Compound & Symmetry & System & Theory & Calculated electronic band gap [eV] & observed \\
\hline
Hg₂Cd₂MgTe₅ & C2/m & at 4 GPa & r2SCAN & 0.00 & - \\
Ni₃Pt₅Fe₂ & C2/m & uniaxial [010] strain of +1% & PBEsol+DMFT & 0.00 & - \\
RhCo & Pnma & - & HSE06 & 0.00 & - \\
ZnSe & P63mc & -2.4% uniaxial strain along [11-20] & GW (G0W0 from PBE) & 2.40 & unstrained ZnSe (F-43m): band gap 2.58 eV (298 K, direct) \\
C₁₀H₁₀F₆BrN₂P & C2/m & - & DSH+SOC & 7.59 & - \\
Ga4TaNb3O16 & C2 & -3.6% uniaxial strain along [001], other dimensions held & SCAN & 3.80 & - \\
Sn2SeTe & - & sheet, +2.4% biaxial strain in its plane & r2SCAN & 0.96 & - \\
Ga₄NAs₂P & R3m & at 7.5 GPa & mBEEF & 0.00 & - \\